First-principles data

Crystal  Space group  Theory  Remark  Magnetization M [μ_B/atom]
WCo  Pm-3m  HSE06  not the ground state  1.27